{"formula": "a-InGaO (In:Ga = 1:5)", "case": "O atom (bonded to 3 Ga at 1.83 to 1.87 Å), pristine, quenched model 4", "xc": "HSE06 on r2SCAN geometries", "remark": "such values missed their lab check; a learned potential made the glass", "C_Q(¹⁷O) [MHz]": 5.82}